{"formula": "Cu3Pb", "sg": "I4/mmm", "xc": "MS-B86bl", "remark": "doubtful: it includes the strain energy of another functional's geometry", "relative energy E_rel (reference: Pmmn structure) [meV per atom]": 79.45}
{"formula": "MoNi3", "sg": "#194", "xc": "LDA (VWN)", "remark": "doubtful: it includes the strain energy of another functional's geometry", "relative energy E_rel (reference: Pmmn structure) [meV per atom]": 63.70}